Simulation summary

With HSE, we obtain for a (110) thin film of AuZn2Ga (approximately 7 Å thick) (remark: doubtful) a work function of 4.43 eV.

With r²SCAN, we obtain for an Ir-for-Al substitution (IrAl) in NiAs-type AlP (space group P63/mmc) (x_Ir = 2.78%) (remark: doubtful) a DOS within ~0.4 eV of EF of 0.164 states/eV per atom.

With GGA-PBEsol, we obtain for a (1 1 0) slab of tetragonal TaN (space group I41md) (d_slab = 13.3 Å) a theoretical Eg of 0.44 eV. Experimentally, bulk TaN (ε, hexagonal, P-62m) has a band gap of 0 eV (a metal, no gap).

Calculations on Na2LaSbTe4 (space group P2/m) with r2SCAN+D3(BJ)-ATM yield a me* of 0.25 m_0.

With TM, we obtain for a Ge-for-Ga substitution (GeGa) in hexagonal Ta4ZnGaC2 (space group P-6m2) (substitution level 1/4) a DOS within ~0.4 eV of EF of 0.377 states/eV per atom.

With rVV10, we obtain for a neutral Se vacancy defect (VSe) (site 5 of 8) in trigonal Hf4ZrSe8Te2 (space group P3m1) (supercell of 45 atoms) a DOS within ~0.4 eV of EF of 0.323 states/eV per atom.

With r2SCAN+SOC, we obtain for a Nb-for-W substitution (NbW) in orthorhombic Zr3WN6 (space group Cmc21) (substitution level 1/4) (remark: doubtful: it includes the strain energy of another functional's geometry) a substitution energy E_sub of 0.54 eV.

Calculations on a (11-20) film of PtFeO2 (about 8 Å thick (on the ordered crystal's own axes), with Cr for the outermost Fe) with GGA-PBEsol yield a net spin moment of 0.37 μ_B/atom.

With GGA-PBEsol, we obtain for trigonal CsPdO6I (space group P312) (remark: without LO-TO splitting) a highest phonon wavenumber at q = 0 (without LO–TO splitting) of 647 cm-1.

With r²SCAN, we obtain for a (11-20) slab of rhombohedral Ca2BiSb (space group R3m) (d_slab = 4.9 Å) a conduction band minimum below the vacuum level of 3.53 eV.

Calculations on a neutral Ga vacancy defect (Va_{Ga}) in orthorhombic V5Ga2Si (space group Fmmm) (32 atoms per supercell, pure elements as reference) with GGA-PBEsol yield an energy of formation of 2.05 eV.

Calculations on trigonal SnTe2 (space group P-3m1) with MACE-MPA-0 (machine-learned potential) yield a cell volume per atom of 31.3 Å3/atom.

With MS-B86bl, we obtain for a Cl-for-O substitution (ClO) in spinel Ni2GeO4 (substitution level 1/32) (remark: doubtful: it includes the strain energy of another functional's geometry) a substitution energy E_sub of 3.60 eV.

With HSEsol+SOC, we obtain for a sheet of SnAs (space group R3m) (1 layer) an ionization potential of 5.69 eV.

With GGA-PBEsol, we obtain for hexagonal YRhIn (space group P-62m) a cell volume per atom of 20.6 Å3/atom.

Calculations on monoclinic SrIr5Zn7 (space group C2) with r2SCAN-L yield a DOS within ~0.4 eV of EF of 0.558 states/eV per atom.